Simulation summary

Si-terminated TiSi(210) slab with TiCl2 adsorbed (bulk axes b < c < a) by r2SCAN+rVV10//rev-vdW-DF2 (remark: the same calculation in rev-vdW-DF2 missed its lab check) → formation energy with Ti(s), HCl(g) and H2(g) as reference states -4.18 eV
2×1-reconstructed Si(100) slab with both atoms of every dimer singly H-terminated, surface Si atom (bonded to 3 Si, and to Co of the adsorbate; 0.2 Å below the adsorbate-free surface's top heavy atom; one of 2 alike) beside the adsorbed product of the step Si-H* + CoCp2 → Si-Co(C5H5)* + CpH, coverage 0.85 per nm² by r2SCAN on r2SCAN+rVV10 geometries (remark: the product may have lower forms) → net Bader charge of the silicon atom in the ground state 0.00 e, q_Bader(Si) with the core hole (hole charge included) -1.25 e
regular Si-O bond near the interface of HfO2/SiO2 on Si0.75Ge0.25(001) strained to Si, 0.5 Å into the amorphous SiO2 from interface 1, the upper (001) face of Si0.75Ge0.25 against SiO2, total charge 0, reaction: Si-O + NH3 → Si-NH2 + H-O by RPBE + transition-state theory with a kT/h prefactor (remark: one path at one site in one model; not checked against measurements) → lg(k_f/s⁻¹), ZPE-corrected, at 125 °C -27.7, lg(k_f/s⁻¹), ZPE-corrected, at 400 °C -10.9
rutile TiO2 with 1 Ta for Ti and 1 N for O in 16 formula units, lowest arrangement found, stress-free, space group Cm, the ideal rutile cell's axes a ≤ b by LDA (remark: the same calculation in PBEsol on the r2SCAN+rVV10 structure missed its lab check) → ion-clamped dielectric constant in the a direction 7.46, b-axis optical permittivity 7.46, optical permittivity ε_∞ along c 8.83
neutral loss of Cl from rearranged gaseous MoCl5(NCO)⁺ yielding the fragment ion MoCl4(NCO)⁺ by ωB97M-V//ωB97X-D3(BJ) (remark: not checked against measurements; far from the other functionals) → reaction energy for dissociation at 0 K 1.47 eV
amorphous In-Ga-Zn oxide (In:Ga:Zn = 3:1:2), Ga atom (bonded to 5 O and 1 H; to 5 O without the defect; 1.76 Å from the defect) at interstitial H (charge -1; as H on metal; nearest metals Zn at 1.7 Å, Ga at 1.8 Å, In at 2.6 Å, Ga at 3.2 Å and Zn at 3.2 Å) by HSE06 on r2SCAN geometries (remark: such values missed their lab check; a learned potential made the glass; usually not the lowest form at this charge) → NQCC C_Q for Ga-71 -11.7 MHz
amorphous HfO2 with 6.7 OH per nm², bis(cyclopentadienyl)dimethylhafnium adsorbed on a full inhibitor layer of trimethoxy(propyl)silane (bound by Si(nPr)(OMe)3 + H* → SiC5H13O2* + CH4O; 2.5 per nm²), less one molecule per cell,, 1.19 nm² cell by transition-state theory on HSE06-D3(BJ)//r2SCAN+rVV10 (remark: not checked against measurements; one patch of a glass that a learned potential made; with estimated vibrations) → Arrhenius activation energy E_a,des for desorption of the intact molecule, T = 250 °C 1.03 eV, log10 k_des (k_des in s⁻¹) for desorption of the intact molecule at 150 °C 5.5, log10 k_des (k_des in s⁻¹) for desorption of the intact molecule at 250 °C 7.8, log10 k_des (k_des in s⁻¹) for desorption of the intact molecule at 350 °C 9.4
α-Co, vacancy–magnesium defect pair (VCo–MgCo), in the lowest form on its migration path by RPBE (remark: a rival form or path lies close; this method missed its lab check) → Ω_rel 2.4 Å³
an extra Ru atom in amorphous ZrO2, charge +2, Fermi level at mid-gap, mean over cells' lowest sites by PBEsol on r2SCAN geometries (remark: not checked against measurements; a learned potential made the glass) → incorporation energy with respect to bulk Ru 1.88 eV, solution energy relative to a free Ru atom -5.88 eV
ClF3 adsorbed on bare Ru(0001), coverage 0.99 per nm², reacted: split into Cl (on Ru) and 3 × F (on Ru), 3 Cl-F bonds opened by r2SCAN+rVV10 → shortest Cl-Ru bond length between adsorbate and surface 2.45 Å, shortest F-Ru bond length between adsorbate and surface 2.22 Å
methylated amorphous SiO2 (a model of SiOCH), with 2.8 Si-CH3 and 1.4 OH per nm², bis(ethylcyclopentadienyl)ruthenium adsorbed on a full inhibitor layer of hexamethyldisilazane (bound by SiMe3(NHSiMe3) + H* → SiC3H9* + SiC3H11N; 0.7 per nm²), 1.45 nm² cell, gas at 10 Pa by transition-state theory on rev-vdW-DF2//r2SCAN+rVV10 (remark: not checked against measurements; one patch of a glass that a learned potential made; the slab may have a lower form; with estimated vibrations) → log10 of the fractional coverage of physisorbed or chemisorbed intact molecules in equilibrium with the gas at 250 °C, not counting reactions -9.0
LiTaO3 (space group R3c), LiNbO3-type structure, in shear on (0001) along [-1100], other stresses relaxed by r²SCAN (remark: past the first instability in r2SCAN) → shear-induced dilatation at 17.5% shear strain 3.8 %, shear-induced dilatation at 18.4% shear strain 4.4 %, shear-induced dilatation at 19.2% shear strain 5.0 %, shear-induced dilatation at 21% shear strain 6.2 %, shear-induced dilatation at 24.5% shear strain 8.5 %
Ti on W's site in amorphous W2N, mean over sites by RPBE on r2SCAN geometries (remark: not checked against measurements; a learned potential made the glass) → energy of substitution with Ti and W chemical potentials taken from the bulk elements -1.02 eV
gaseous titanium tetrafluoride (TiF4), Ti atom (bonded to 4 F), isolated molecule by HSE06 ΔSCF on r2SCAN+rVV10 geometries (remark: less sure for a transition metal in a compound) → Ti 2p3/2 chemical shift referenced to the titanium atom bonded to 4 Cl in the free TiCl4 molecule 2.68 eV
clean GaAs(110), surface Ga atom (bonded to 3 As, and to Cl of the adsorbate; 0.2 Å below the adsorbate-free surface's top heavy atom) beside reacted SiH2Cl2 (split into ClH2Si (on As) and Cl (on Ga)), coverage 0.74 per nm² by PBEsol ΔSCF on r2SCAN+rVV10 geometries (remark: its lab check passed, but had no case like this; other products may be lower) → ΔE_B(Ga 2p3/2) relative to the substrate line 0.16 eV
a-InGaZnO4 surface, OH coverage 6.9 nm⁻², reaction O-Ti(OiPr)3* + H2O → O-Ti(OH)(OiPr)2* + iPrOH (co-reactant's ligand exchange; following O-H* + Ti(OiPr)4 → O-Ti(OiPr)3* + iPrOH; the grafted Ti is bonded to one O and one OH of the surface), 1.16 nm² cell by transition-state theory on r2SCAN+rVV10 (remark: this method missed its lab check on barriers; one patch of a glass that a learned potential made; the products lie above the transition state) → log k (base 10, s⁻¹) referenced to the adsorbed state, T = 400 °C 6.3
gadolinium-doped HfO2 in the polar Pca2_1 phase, Gd on 12.5% of cation sites with compensating V_O on 3.12% of O sites, (001) film at +2% biaxial strain, one quasi-random Hf28Gd4O62 cell by r2SCAN+rVV10 (remark: not checked against measurements) → mean static relative permittivity at constant strain 24.3, ε_⊥ (static, normal to the film plane, fixed strain) 27.0, tr(ε_∞)/3 4.60, long-axis (a) static dielectric constant, strain-clamped 20.5, clamped static relative permittivity along b 25.5, static dielectric constant parallel to the polarization axis c at constant strain 27.0
Li2AgIn (space group F-43m), r2SCAN structure by r2SCAN + Boltzmann transport with a constant relaxation time (remark: this method missed its lab check on Hall coefficients for a constant mean free path) → ordinary R_H (295 K, B → 0) 1.04 ×10⁻¹⁰ m³/C
V_O defect in the TaN(001)–a-Al2O3–TaN(001) sandwich, 5.2 Å from the electrode's outer plane at interface 1, in the amorphous Al2O3, at a site bonded to 3 Al, 8.0×10¹³ per cm² by HSE06 (remark: one site in one model) → defect charge q for the Fermi level at that of the electrode 0.00 e, closest Al-Al approach across the vacancy 2.42 Å
gas-phase reaction [Ti(NHMe)4]2 → 2 Ti(NHMe)4 by a collision-limit estimate on ωB97M-V//PBE0-D3(BJ) (remark: not checked against measurements; at the collision or kT/h limit) → log10(k∞,max/s⁻¹) at 300 °C 13.1, log10(k∞,max/s⁻¹) at 400 °C 13.1
the reaction WO(CH3)F3* + H* → WOF3* + CH4* on W(110) by rev-vdW-DF2 → TS W···C distance (bond cleavage) 2.30 Å, length of the forming C-H bond in the transition state 1.43 Å, ν_imag of the transition state (magnitude, slab frozen) 825 cm-1, q_Bader(ads) at the TS -1.57 e, ΔZPE‡ (forward) 0.02 eV
the reaction Rh(cod)(Cp)* + O* → Rh(cod)* + cyclo[CH(O)CHCHCHCH]* on Rh(111) precovered with 5.1 O per nm², 1.57 nm² cell, cod: 1,5-cyclooctadiene by harmonic transition-state theory on rev-vdW-DF2 (remark: this method missed its lab check on clean surfaces' barriers; the path may rise further; only an estimate, as no saddle converged; may be too fast, as any rise to the separated fragments isn't counted) → log10 k_fwd (s⁻¹ per site, unit coverages) at 200 °C 0.0, log10 k_fwd (s⁻¹ per site, unit coverages) at 300 °C 2.2, log10 k_fwd (s⁻¹ per site, unit coverages) at 400 °C 3.7
a-InGaZnO (In:Ga:Zn = 2:1:2), Zn atom (bonded to 4 O; 2.73 Å from the defect) at an O vacancy (charge +2; the missing O was bonded to 1 Ga and 3 Zn; nearest metals Ga at 1.8 Å, Zn at 2.0 Å, Zn at 2.2 Å, Zn at 2.7 Å and In at 3.6 Å) by r²SCAN (remark: such values missed their lab check; a learned potential made the glass) → electric quadrupole interaction constant C_Q(⁶⁷Zn) -21.0 MHz, asymmetry parameter of the nuclear quadrupole interaction 0.65
Al (space group Fm-3m), Mn-O pair (Mn on Al's site and interstitial O), 108-site supercell, 4.35 Å apart, sharing 1 host neighbour, O beside 4 Al by RPBE on rescaled r2SCAN geometries (remark: not checked against measurements; takes r2SCAN's k-mesh correction, which is too large for this functional; may not be converged with the k-mesh) → pair binding energy (positive when binding is favorable) 0.051 eV